First-principles data

1. Ni substituting for Cu at the Σ5 (210)[001] symmetric tilt grain boundary in fcc Cu, one Ni atom per 0.14 nm² of boundary, pulled along its normal at 0 K with the lateral lattice held, 30-site bicrystal 3.6 Å across at its narrowest with boundaries 12 Å apart, strain counted from the clean bicrystal's length, tension positive: DFT-r2SCAN (remark: the boundary hardly binds this guest, so it's unlikely to reach this coverage) stress along the loading direction at 0% strain 1.3 GPa, stress along the loading direction at 3% strain 6.6 GPa, stress along the loading direction at 6% strain 10.8 GPa, stress along the loading direction at 9% strain 14.0 GPa, stress along the loading direction at 12% strain 16.4 GPa, stress along the loading direction at 15% strain 18.3 GPa